Calculated properties

## IrSnTe (iridium tin telluride) (P21/c, No. 14)
LDA results
remark: doubtful: the gap is so narrow that the bands may be crossed or inverted
theoretical band gap: 0.13 eV

## Zr-Mo-Ru compound ZrMoRu (I4mm, No. 107)
r²SCAN+SOC results
theoretical band gap: 0.00 eV

## LiMgSeCl (R3m, No. 160)
GGA-PBEsol results
theoretical band gap: 2.96 eV

## Na3In3SeS5 (P31m, No. 157), at 2 GPa
evGW0@r²SCAN results
theoretical band gap: 3.30 eV

## Mo-Ir-Rh compound Mo2IrRh (P4/mmm, No. 123), ε_biax = +0.8% in the (001) plane
HSE results
theoretical band gap: 0.00 eV

## LuNaSSe (R-3m, No. 166)
TASK results
theoretical band gap: 3.87 eV

## TaNiSi (F-43m), +1% biaxial strain in the (001) plane
HISS results
theoretical band gap: 0.00 eV

## Mo2Ag2Cu (I4mm)
r²SCAN results
theoretical band gap: 0.00 eV

## Co-Cu compound CoCu (Pm-3m, No. 221)
GGA-PBEsol results
theoretical band gap: 0.00 eV

## zinc-blende AlP (F-43m), +1% biaxial strain in the (110) plane
HSE results
theoretical band gap: 2.26 eV
experiment: unstrained AlP (zincblende, F-43m): band gap 2.45 eV (298 K, indirect)

## Ta-Rh-Co compound TaRhCo (P63/mmc, No. 194), ε_biax = +3% in the (0001) plane
HSE results
theoretical band gap: 0.00 eV

## Cd4Zn3S5Te2 (R3m, No. 160)
HSE results
theoretical band gap: 0.51 eV

## orthorhombic Cu2GeSe3 (Imm2)
HISS results
remark: doubtful
theoretical band gap: 0.34 eV
experiment: band gap 0.8 eV

## ZnSb2Se (R3m, No. 160)
HSE06+D3(BJ) results
theoretical band gap: 0.40 eV

## orthorhombic lanthanum indate
LDA results
theoretical band gap: 2.71 eV

## BeCd4Se3Te2 (Imm2, No. 44), at 2 GPa
DD-RSH-CAM results
theoretical band gap: 1.79 eV

## CrSeTe (P3m1)
HSE results
theoretical band gap: 0.00 eV

## TiSi2C3 (P63mc, No. 186), under uniaxial strain of +3% in the [0001] direction, other dimensions fixed
HSE results
theoretical band gap: 1.61 eV

## ordered Si0.5Ge0.5Cl2 (Pmn21, No. 31)
DSH results
theoretical band gap: 4.14 eV

## ZrTeHI (R3m, No. 160)
DD-RSH-CAM results
theoretical band gap: 1.97 eV

## TlCdRhF6 (thallium cadmium rhodium fluoride) (P312, No. 149)
r²SCANh results
theoretical band gap: 3.55 eV

## CuAu-ordered GaAlN2 (P-4m2)
PBE0 results
theoretical band gap: 4.89 eV

## vanadium diantimonide (I4/mcm, No. 140), lattice parameters set to FeSb2 values
HISS results
theoretical band gap: 0.00 eV

## Al2TaC3 (aluminum tantalum carbide) (P-3m1, No. 164), ε_biax = +1% in the (10-10) plane
WC results
theoretical band gap: 0.00 eV